First-principles data

r²SCAN predicts that Ca2SnS3 (Immm) has a distance between the nearest calcium and sulfur atoms of 2.84 Å and a distance between the nearest tin and sulfur atoms of 2.87 Å.
r²SCAN gives the Y-Rh-Bi compound Y₃Rh₈Bi (R3m) a Rh–Rh nearest-neighbor distance of 2.64 Å, a distance between the nearest rhodium and bismuth atoms of 3.05 Å and a distance between the nearest yttrium and rhodium atoms of 3.05 Å.
r²SCAN gives the Co-Pd-Ag compound CoPd₂Ag (P4/mmm) a distance between the nearest cobalt and palladium atoms of 2.59 Å and an Ag–Ag nearest-neighbor distance of 2.80 Å.
r²SCAN predicts that USeF (P-6m2) has a distance between the nearest uranium and fluorine atoms of 2.41 Å and a distance between the nearest uranium and selenium atoms of 3.15 Å.
r²SCAN gives VFe6Co (P4/mmm) a distance between the nearest iron and cobalt atoms of 2.46 Å, a Fe–Fe nearest-neighbor distance of 2.46 Å and a distance between the nearest vanadium and iron atoms of 2.50 Å.
r2SCAN+rVV10 gives CaHg2Cl6 (P-1) a distance between the nearest mercury and chlorine atoms of 2.38 Å and a distance between the nearest calcium and chlorine atoms of 2.69 Å.
r2SCAN+U+rVV10 predicts that the cesium copper plutonium chloride CsCuPuCl₆ (C2) has a distance between the nearest copper and chlorine atoms of 2.27 Å, a distance between the nearest plutonium and chlorine atoms of 2.55 Å and a distance between the nearest cesium and chlorine atoms of 3.50 Å.
r2SCAN+U gives the francium lithium chromium fluoride Fr₂LiCrF₆ (P3̄m1) a distance between the nearest chromium and fluorine atoms of 1.92 Å, a distance between the nearest lithium and fluorine atoms of 2.03 Å and a distance between the nearest francium and fluorine atoms of 3.21 Å.
r²SCAN predicts that Pd₄BBi (C2/c) has a distance between the nearest palladium and boron atoms of 2.07 Å and a distance between the nearest palladium and bismuth atoms of 2.81 Å.
r²SCAN gives LaFeSiN (P4/nmm) a distance between the nearest silicon and nitrogen atoms of 1.77 Å, a distance between the nearest iron and silicon atoms of 2.35 Å and a distance between the nearest lanthanum and nitrogen atoms of 2.50 Å.
r2SCAN+rVV10 gives the rubidium lithium tantalum telluride Rb₂LiTaTe₄ (Fddd) a distance between the nearest tantalum and tellurium atoms of 2.61 Å, a distance between the nearest lithium and tellurium atoms of 2.72 Å and a distance between the nearest rubidium and tellurium atoms of 3.77 Å.
r²SCAN predicts that the Ca-Rh-Au compound Ca₈Rh₃Au₂ (Cmmm) has a distance between the nearest calcium and rhodium atoms of 2.94 Å and a distance between the nearest calcium and gold atoms of 3.08 Å.
r²SCAN gives the Sc-Zn compound Sc₅Zn₃ (P4/mmm) a distance between the nearest scandium and zinc atoms of 2.88 Å.
r2SCAN+rVV10 predicts that the cesium sodium osmium chloride CsNaOsCl₆ (C2) has a distance between the nearest osmium and chlorine atoms of 2.33 Å, a distance between the nearest sodium and chlorine atoms of 2.73 Å and a distance between the nearest cesium and chlorine atoms of 3.40 Å.
r²SCAN gives the Y-Mg-Zn compound YMg₃Zn₈ (P3m1) a Zn–Zn nearest-neighbor distance of 2.55 Å, a distance between the nearest magnesium and zinc atoms of 2.99 Å and a distance between the nearest yttrium and zinc atoms of 3.05 Å.
r²SCAN gives the lanthanum yttrium indium carbide La₂YInC (P4/mmm) a distance between the nearest yttrium and carbon atoms of 2.49 Å, a distance between the nearest lanthanum and carbon atoms of 2.63 Å and a distance between the nearest lanthanum and indium atoms of 3.62 Å.
r²SCAN gives the Zr-Nb compound Zr₅Nb (Cmmm) a distance between the nearest zirconium and niobium atoms of 2.83 Å and a Zr–Zr nearest-neighbor distance of 3.10 Å.
r²SCAN gives Ba2Cu2O5 (Pbam) a distance between the nearest copper and oxygen atoms of 1.83 Å and a distance between the nearest barium and oxygen atoms of 2.73 Å.
r²SCAN predicts that diaspore (AlO(OH)) (Pnma) has a distance between the nearest oxygen and hydrogen atoms of 0.99 Å and a distance between the nearest aluminum and oxygen atoms of 1.85 Å.
r2SCAN+rVV10 gives ScPSe₂S₂ (P1̄) a distance between the nearest phosphorus and sulfur atoms of 2.02 Å, a distance between the nearest phosphorus and selenium atoms of 2.21 Å and a distance between the nearest scandium and sulfur atoms of 2.56 Å.
r2SCAN+rVV10 predicts that the rubidium cerium sulfide RbCe₂S₆ (Immm) has a S–S nearest-neighbor distance of 2.08 Å, a distance between the nearest cerium and sulfur atoms of 2.80 Å and a distance between the nearest rubidium and sulfur atoms of 3.41 Å.
r²SCAN predicts that ordered Ba₀.₈Ca₀.₂F₂ (I4/m) has a distance between the nearest calcium and fluorine atoms of 2.45 Å and a distance between the nearest barium and fluorine atoms of 2.65 Å.
r2SCAN+rVV10 predicts that C12H14Cr2N2O7 (P21) has a distance between the nearest hydrogen and carbon atoms of 1.08 Å, a distance between the nearest nitrogen and carbon atoms of 1.35 Å and a distance between the nearest chromium and oxygen atoms of 1.60 Å.
r²SCAN gives Ba6PtZn2 (P21/c) a distance between the nearest barium and platinum atoms of 3.07 Å and a distance between the nearest barium and zinc atoms of 3.44 Å.
r2SCAN+rVV10 gives C4H10Sb (P-1) a distance between the nearest carbon and hydrogen atoms of 1.09 Å and a distance between the nearest carbon and antimony atoms of 2.18 Å.
r²SCAN predicts that Li₃SnSiO₄(BO₃) (P2₁/m) has a distance between the nearest boron and oxygen atoms of 1.34 Å, a distance between the nearest silicon and oxygen atoms of 1.61 Å, a distance between the nearest lithium and oxygen atoms of 1.91 Å and a distance between the nearest tin and oxygen atoms of 2.02 Å.
r²SCAN gives the lithium gadolinium sulfide LiGd₃S₄ (Pm3̄m) a distance between the nearest gadolinium and sulfur atoms of 2.78 Å and a distance between the nearest lithium and sulfur atoms of 2.78 Å.
r²SCAN predicts that the yttrium niobium silicide YNbSi (P4/nmm) has a distance between the nearest niobium and silicon atoms of 2.72 Å and a distance between the nearest yttrium and silicon atoms of 2.97 Å.
r2SCAN+rVV10 predicts that the potassium thallium arsenide K₂TlAs (Pbcm) has a distance between the nearest thallium and arsenic atoms of 2.87 Å, a distance between the nearest potassium and arsenic atoms of 3.33 Å and a K–K nearest-neighbor distance of 3.45 Å.
r²SCAN gives LaNdS2F2 (P4mm) a distance between the nearest neodymium and fluorine atoms of 2.54 Å, a distance between the nearest lanthanum and fluorine atoms of 2.57 Å and a distance between the nearest neodymium and sulfur atoms of 2.91 Å.
r²SCAN predicts that ordered CaIr₂Sn₀.₅Ge₁.₅ (P4̄m2) has a distance between the nearest iridium and germanium atoms of 2.45 Å, a distance between the nearest iridium and tin atoms of 2.58 Å and a distance between the nearest calcium and germanium atoms of 3.22 Å.
r2SCAN+U gives the titanium niobium oxide Ti₁₅NbO₃₂ (P4̄m2) a distance between the nearest titanium and oxygen atoms of 1.93 Å and a distance between the nearest niobium and oxygen atoms of 1.95 Å.